## Hf₃Ru₄Sb (space group R3̄m)
r²SCAN results
cell volume per atom: 16.6 Å3/atom